We ran r2SCAN+rVV10 on a single Al adatom at a B step (with a triangular microfacet) of Zn(0001) (remark: the adatom is metastable, as it's lower once it enters or rearranges the surface) and found that its distance to the nearest Zn atom (at the step's foot) is 2.58 Å, its Bader charge (at the step's foot) is 0.63 e and its magnitude of its Hirshfeld spin moment (at the step's foot) is 0.00 μB.